Simulation summary

HSE06+D3 run on orthorhombic O4SeTe (Pmc2_1, no. 26) finished: mass per unit volume = 4.963 g cm⁻³, a-axis length = 5.205 angstrom, mean nearest-neighbour (NN) distance of tellurium for a coordination number of 3 = 1.907 angstrom [experiment: O4SeTe (Cc): density = 4.927 g/cm³ (X-ray diffraction)]
DFT-r2SCAN run on orthorhombic BiCuS2SrTe (Cmcm, no. 63) finished: mass per unit volume = 5.716 g cm⁻³, average nearest-neighbor distance ⟨dNN⟩ = 2.599 angstrom, a-axis length = 4.109 angstrom, lattice parameter b = 13.88 angstrom, lattice constant c = 11.25 angstrom, mean nearest-neighbour (NN) distance of tellurium for a coordination number of 2 = 2.667 angstrom
DFT-r2SCAN run on Y2Ni3InGe4 (P-4m2) finished: mass per unit volume = 7.360 g cm⁻³, average nearest-neighbor distance ⟨dNN⟩ = 2.534 angstrom, mean nearest-neighbour (NN) distance of indium for a coordination number of 8 = 2.756 angstrom
DFT-HSE06 run on triclinic AlGa4NP4 (P1, no. 1) finished: mass per unit volume = 4.073 g cm⁻³, average nearest-neighbor distance ⟨dNN⟩ = 2.154 angstrom, a-axis length = 5.258 angstrom, lattice parameter b = 6.421 angstrom, lattice constant c = 6.430 angstrom, average distance from Al to the nearest atom = 1.911 angstrom
DFT-HSE06 run on SrYLuF8 (C2) finished: mass per unit volume = 5.757 g cm⁻³, average nearest-neighbor distance ⟨dNN⟩ = 2.271 angstrom, a-axis length = 6.884 angstrom, lattice parameter b = 10.23 angstrom, lattice constant c = 4.206 angstrom, lattice parameter β (conventional cell) = 101.2 deg
HSE06+D3 run on triclinic BiP4S4Sb3 (P1, no. 1) finished: mass per unit volume = 4.231 g cm⁻³, average nearest-neighbor distance ⟨dNN⟩ = 2.248 angstrom, a-axis length = 6.075 angstrom, lattice parameter b = 7.547 angstrom, lattice constant c = 8.047 angstrom, mean nearest-neighbour (NN) distance of antimony for a coordination number of 2 = 2.514 angstrom
DFT-r2SCAN run on orthorhombic Ag8Au2BiSb3Sn2 (Fmm2, no. 42) finished: mass per unit volume = 10.24 g cm⁻³, average nearest-neighbor distance ⟨dNN⟩ = 2.981 angstrom, a-axis length = 8.618 angstrom, lattice parameter b = 8.673 angstrom, lattice constant c = 17.95 angstrom, mean nearest-neighbour (NN) distance of antimony for a coordination number of 12 = 3.095 angstrom
DFT-r2SCAN run on rhombohedral BaIn2O4 (R-3m, no. 166) finished: mass per unit volume = 5.922 g cm⁻³, average nearest-neighbor distance ⟨dNN⟩ = 2.121 angstrom, mean nearest-neighbour (NN) distance of barium for a coordination number of 6 = 2.643 angstrom
DFT-r2SCAN run on Mo3PdSe8 (R-3) finished: mass per unit volume = 7.033 g cm⁻³, average nearest-neighbor distance ⟨dNN⟩ = 2.563 angstrom, a-axis length = 8.842 angstrom, lattice constant c = 10.73 angstrom, mean nearest-neighbour (NN) distance of palladium for a coordination number of 6 = 2.637 angstrom, mean nearest-neighbour (NN) distance of molybdenum for a coordination number of 6 = 2.567 angstrom
DFT-r2SCAN run on Ru2Sn3Pb (Fmm2) finished: mass per unit volume = 10.53 g cm⁻³, average nearest-neighbor distance ⟨dNN⟩ = 2.797 angstrom, a-axis length = 5.814 angstrom, lattice parameter b = 9.187 angstrom, lattice constant c = 9.041 angstrom, mean nearest-neighbour (NN) distance of tin for a coordination number of 15 = 3.256 angstrom
DFT-HSE06 run on tetragonal yttrium niobate (YNbO4) (I4_1/amd, no. 141) finished: mass per unit volume = 4.694 g cm⁻³, average nearest-neighbor distance ⟨dNN⟩ = 1.907 angstrom, a-axis length = 7.233 angstrom, lattice constant c = 6.649 angstrom, mean nearest-neighbour (NN) distance of niobium for a coordination number of 4 = 1.832 angstrom [experiment: YNbO4 (β-fergusonite, C2/c): density = 5.57 g/cm³ (calculated from cell)]
DFT-r2SCAN run on cubic As3Pd4Ru4Sb (P-43m, no. 215) finished: mass per unit volume = 9.870 g cm⁻³, average nearest-neighbor distance ⟨dNN⟩ = 2.504 angstrom, a-axis length = 5.828 angstrom, mean nearest-neighbour (NN) distance of antimony for a coordination number of 8 = 2.593 angstrom, mean nearest-neighbour (NN) distance of arsenic for a coordination number of 8 = 2.501 angstrom